monoclinic hafnium(IV) oxide, F-Nb pair (F_{O}–Nb_{Hf}), charge -1, spin 1/2, on the O site with 3 Hf at a mean 2.08 Å, about C1 symmetry, nucleus: Hf with 7 O at 2.08 to 2.25 Å, 3.21 Å from the atom with the most spin | r2SCAN on HSE06 geometries (remark: this charge is never the stable one) | Voronoi atomic spin population ρ -0.051 electrons